* Sc2ZrNbGe2 in P-4m2: HSE06 heat of formation -0.76 eV atom⁻¹
* Mg5O2Te3 in I-4m2: HISS theoretical VBM–CBM gap 2.56 eV
* ordered HgS0.4Te0.6 in I-4m2: PBEsol bulk modulus B 48 GPa
* intermetallic NbW2Mo9 in Immm, -1.5% biaxial strain in the (010) plane: r2SCAN softest optical mode frequency at q = 0 (negative if unstable) 138.5 cm-1
* SnGe4Si in Imm2, at 3 GPa: HISS theoretical minimum direct energy gap 0.928 eV
* Ca2AuN (calcium gold nitride) in R-3m: LDA theoretical VBM–CBM gap 0.67 eV
* Ti in P6/mmm, -1.5% uniaxial strain along [0001]: GFN1-xTB (tight binding) E_strained − E_unstrained 1.935 meV atom⁻¹, axial stress under uniaxial loading (tensile positive) -3.289 GPa
* AlBN2 in R3m, +1.5% shear strain between [1-100] and [0001]: DD-r2SCANH theoretical VBM–CBM gap 4.91 eV
* Lu2ScSn3O6 in C2/m: LDA (remark: doubtful: it includes the strain energy of another functional's geometry) heat of formation -2.76 eV atom⁻¹
* Y2ZrO3 (yttrium zirconium oxide) in I4/mmm, on the lattice of Y2ZrN3: HSE06 (remark: without LO-TO splitting) highest optical phonon frequency at Γ 470 cm-1
* intermetallic RhPdAg4 in Pmmm: WC net magnetization 0.08 μB per atom
* PdGeS4 in C2/m: DD-r2SCANH theoretical VBM–CBM gap 1.03 eV